Calculated properties

monoclinic (P21/c) Hf0.5Zr0.5O2 with Zn on 3.12% of the cation sites and compensating vacancies on 1.56% of the O sites, clamped to the polar phase's (111) plane at 0% biaxial strain, in its own lowest orientation, one quasi-random Zr16Hf15ZnO63 cell
functional: r²SCAN
remark: not checked against measurements; the monoclinic phase is strongly distorted
minimum pseudocubic lattice parameter: 5.081 Å
length of the middle pseudocubic axis: 5.188 Å
long-axis lattice parameter of the pseudocubic cell: 5.411 Å

polar o-HfO2 with 6.25% of the cations replaced by Ce, clamped to the polar phase's (111) plane at +3% biaxial strain, in its own lowest orientation, one quasi-random Hf30Ce2O64 cell
functional: r2SCAN+rVV10
remark: not checked against measurements
minimum pseudocubic lattice parameter: 5.116 Å
length of the middle pseudocubic axis: 5.123 Å
long-axis lattice parameter of the pseudocubic cell: 5.324 Å

polar orthorhombic (Pca21) Hf0.5Zr0.5O2 with Ti on 6.25% of the cation sites, clamped to the polar phase's (111) plane at +2% biaxial strain, in its own lowest orientation, one quasi-random Hf15Zr15Ti2O64 cell
functional: r²SCAN
remark: not checked against measurements
minimum pseudocubic lattice parameter: 5.067 Å
length of the middle pseudocubic axis: 5.093 Å
long-axis lattice parameter of the pseudocubic cell: 5.331 Å

antipolar Pbca phase of Hf0.5Zr0.5O2 with 6.25% Si substitution on the cation sublattice, clamped to the polar phase's (001) plane at -1% biaxial strain, in its own lowest orientation, one quasi-random Hf15Zr15Si2O64 cell
functional: PBEsol
remark: not checked against measurements
minimum pseudocubic lattice parameter: 4.968 Å
length of the middle pseudocubic axis: 5.050 Å
long-axis lattice parameter of the pseudocubic cell: 5.230 Å

monoclinic (P21/c) HfO2, clamped to the polar phase's (111) plane at -2% biaxial strain, in its own lowest orientation
functional: PBEsol
remark: not checked against measurements; the monoclinic phase is strongly distorted
minimum pseudocubic lattice parameter: 5.019 Å
length of the middle pseudocubic axis: 5.140 Å
long-axis lattice parameter of the pseudocubic cell: 5.343 Å

antipolar orthorhombic (Pbca) ZrO2 with Ba on 3.12% of the cation sites and compensating vacancies on 1.56% of the O sites, clamped to the polar phase's (111) plane at +1% biaxial strain, in its own lowest orientation, one quasi-random Zr31BaO63 cell
functional: r²SCAN
remark: not checked against measurements
minimum pseudocubic lattice parameter: 5.088 Å
length of the middle pseudocubic axis: 5.150 Å
long-axis lattice parameter of the pseudocubic cell: 5.321 Å

antipolar orthorhombic (Pbca) ZrO2 with Ce on 12.5% of the cation sites, with the dopants filling adjacent cation planes in turn, normal to the polar phase's a axis, stress-free, Zr28Ce4O64 cell
functional: LDA
minimum pseudocubic lattice parameter: 5.041 Å
length of the middle pseudocubic axis: 5.074 Å
long-axis lattice parameter of the pseudocubic cell: 5.248 Å

monoclinic P21/c ZrO2 co-doped with Gd (6.25%) and Nb (6.25%) on the cation sublattice, stress-free, one quasi-random Zr28Gd2Nb2O64 cell
functional: PBEsol
remark: not checked against measurements
minimum pseudocubic lattice parameter: 5.138 Å
length of the middle pseudocubic axis: 5.223 Å
long-axis lattice parameter of the pseudocubic cell: 5.304 Å

tetragonal P42/nmc phase of ZrO2 with La (6.25% of cation sites) and Ce (3.12% of cation sites), charge-balanced by vacancies on 1.56% of the O sublattice, stress-free, one quasi-random Zr29La2CeO63 cell
functional: r2SCAN+rVV10
remark: not checked against measurements
minimum pseudocubic lattice parameter: 5.133 Å
length of the middle pseudocubic axis: 5.146 Å
long-axis lattice parameter of the pseudocubic cell: 5.210 Å

tetragonal (P42/nmc) ZrO2 with Zn on 3.12% of the cation sites and Mo on 3.12% of the cation sites, stress-free, one quasi-random Zr30ZnMoO64 cell
functional: LDA
remark: not checked against measurements
minimum pseudocubic lattice parameter: 5.030 Å
length of the middle pseudocubic axis: 5.034 Å
long-axis lattice parameter of the pseudocubic cell: 5.110 Å

Ca-doped tetragonal (P42/nmc) HfO2 with Ca on 3.12% of cation sites and compensating vacancies on 1.56% of O sites, clamped to the polar phase's (001) plane at -3% biaxial strain, in its own lowest orientation, one quasi-random Hf31CaO63 cell
functional: PBEsol
remark: not checked against measurements
minimum pseudocubic lattice parameter: 4.870 Å
length of the middle pseudocubic axis: 5.075 Å
long-axis lattice parameter of the pseudocubic cell: 5.212 Å

monoclinic (P21/c) HfO2 with Mg on 3.12% of the cation sites and compensating vacancies on 1.56% of the O sites, clamped to the polar phase's (111) plane at +3% biaxial strain, in its own lowest orientation, one quasi-random Hf31MgO63 cell
functional: r2SCAN+rVV10
remark: not checked against measurements
minimum pseudocubic lattice parameter: 4.964 Å
length of the middle pseudocubic axis: 5.122 Å
long-axis lattice parameter of the pseudocubic cell: 5.317 Å

P21/c monoclinic phase of ZrO2 with Al dopants at 6.25% of cation sites and charge-neutralizing O vacancies at 1.56% of sites, clamped to the polar phase's (001) plane at 0% biaxial strain, in its own lowest orientation, one quasi-random Zr30Al2O63 cell
functional: LDA
remark: not checked against measurements
minimum pseudocubic lattice parameter: 5.000 Å
length of the middle pseudocubic axis: 5.190 Å
long-axis lattice parameter of the pseudocubic cell: 5.233 Å

monoclinic (P21/c) HfO2 with Y on 6.25% and Ce on 3.12% of cation sites and compensating vacancies on 1.56% of O sites, stress-free, one quasi-random Hf29Y2CeO63 cell
functional: PBEsol
minimum pseudocubic lattice parameter: 5.127 Å
length of the middle pseudocubic axis: 5.196 Å
long-axis lattice parameter of the pseudocubic cell: 5.289 Å

polar o-ZrO2 with 6.25% of the cations replaced by Sc and 1.56% of the O sites left vacant as compensation, clamped to the polar phase's (111) plane at +2% biaxial strain, in its own lowest orientation, one quasi-random Zr30Sc2O63 cell
functional: LDA
remark: not checked against measurements
minimum pseudocubic lattice parameter: 5.050 Å
length of the middle pseudocubic axis: 5.078 Å
long-axis lattice parameter of the pseudocubic cell: 5.239 Å

m-HfO2 (P21/c) with 75 cat.% Zr filling consecutive cation layers one by one along the polar phase's a axis, stress-free, Zr24Hf8O64 cell
functional: HSE06
minimum pseudocubic lattice parameter: 5.144 Å
length of the middle pseudocubic axis: 5.191 Å
long-axis lattice parameter of the pseudocubic cell: 5.318 Å

antipolar orthorhombic (Pbca) Hf0.5Zr0.5O2 doped with 6.25 cat.% La, charge-compensated by oxygen vacancies on 1.56% of the O sites, clamped to the polar phase's (111) plane at 0% biaxial strain, in its own lowest orientation, one quasi-random Hf15Zr15La2O63 cell
functional: r²SCAN
remark: not checked against measurements
minimum pseudocubic lattice parameter: 5.058 Å
length of the middle pseudocubic axis: 5.120 Å
long-axis lattice parameter of the pseudocubic cell: 5.284 Å

monoclinic (P21/c) HfO2 with In on 6.25% of the cation sites and compensating vacancies on 1.56% of the O sites, clamped to the polar phase's (111) plane at +2% biaxial strain, in its own lowest orientation, one quasi-random Hf30In2O63 cell
functional: LDA
remark: not checked against measurements
minimum pseudocubic lattice parameter: 4.897 Å
length of the middle pseudocubic axis: 5.060 Å
long-axis lattice parameter of the pseudocubic cell: 5.261 Å

tetragonal (P42/nmc) Hf0.75Zr0.25O2 with La on 6.25% of the cation sites and compensating vacancies on 1.56% of the O sites, stress-free, one quasi-random Hf23Zr7La2O63 cell
functional: HSE06
remark: not checked against measurements; the tetragonal cell is distorted, and is tetragonal only on average
minimum pseudocubic lattice parameter: 5.119 Å
length of the middle pseudocubic axis: 5.125 Å
long-axis lattice parameter of the pseudocubic cell: 5.193 Å

tetragonal P42/nmc phase of HfO2 with Al (6.25% of cation sites) and Y (6.25% of cation sites), charge-balanced by vacancies on 3.12% of the O sublattice, stress-free, one quasi-random Hf28Al2Y2O62 cell
functional: PBEsol
remark: not checked against measurements; the tetragonal cell is distorted, and is tetragonal only on average
minimum pseudocubic lattice parameter: 5.075 Å
length of the middle pseudocubic axis: 5.080 Å
long-axis lattice parameter of the pseudocubic cell: 5.128 Å

monoclinic (P21/c) HfO2 with Co on 6.25% of the cation sites and compensating vacancies on 3.12% of the O sites, stress-free, one quasi-random Hf30Co2O62 cell
functional: r²SCAN
remark: not checked against measurements
minimum pseudocubic lattice parameter: 5.122 Å
length of the middle pseudocubic axis: 5.163 Å
long-axis lattice parameter of the pseudocubic cell: 5.293 Å

monoclinic (P21/c) Hf0.5Zr0.5O2 with La on 3.12% and Ga on 3.12% of cation sites and compensating vacancies on 1.56% of O sites, stress-free, one quasi-random Hf15Zr15LaGaO63 cell
functional: LDA
remark: not checked against measurements
minimum pseudocubic lattice parameter: 5.074 Å
length of the middle pseudocubic axis: 5.154 Å
long-axis lattice parameter of the pseudocubic cell: 5.244 Å

polar o-Hf0.5Zr0.5O2 with 3.12% of the cations replaced by Mg and 1.56% of the O sites left vacant as compensation, clamped to the polar phase's (111) plane at -3% biaxial strain, in its own lowest orientation, one quasi-random Zr16Hf15MgO63 cell
functional: r2SCAN+rVV10
remark: not checked against measurements
minimum pseudocubic lattice parameter: 4.999 Å
length of the middle pseudocubic axis: 5.028 Å
long-axis lattice parameter of the pseudocubic cell: 5.173 Å

tetragonal (P42/nmc) HfO2 with uncompensated vacancies on 3.12% of the O sites, clamped to the polar phase's (111) plane at -2% biaxial strain, in its own lowest orientation, Hf32O62 cell
functional: LDA
remark: not checked against measurements; the tetragonal cell is distorted, and is tetragonal only on average
minimum pseudocubic lattice parameter: 5.045 Å
length of the middle pseudocubic axis: 5.046 Å
long-axis lattice parameter of the pseudocubic cell: 5.172 Å